First-principles data

tetragonal ordered PbHf$_{0.25}$Ti$_{0.75}$O$_3$ (I4mm) by r2SCAN with independent particles and HSE06's gap, at long wavelengths -> long-wave birefringence by independent particles 0.021, long-wave refractive index by independent particles 2.30
orthorhombic Rb$_2$KTe$_3$ (Pbam) by r2SCAN+rVV10 with independent particles and HSE06's gap, at long wavelengths -> long-wave birefringence by independent particles 0.634, long-wave refractive index by independent particles 2.36
Cu4Ge2HI4Br (P3m1) by r2SCAN with independent particles and HSE06's gap, at long wavelengths -> long-wave birefringence by independent particles 0.116, long-wave refractive index by independent particles 2.45
Sr4Sn2Se9 (Pbam) by r2SCAN+rVV10 with independent particles and HSE06's gap, at long wavelengths -> long-wave birefringence by independent particles 0.255, long-wave refractive index by independent particles 2.64